We ran GW (G0W0 from r2SCAN) on KMgP (P4/nmm) (start: r²SCAN) and found that its computed band gap is 2.93 eV.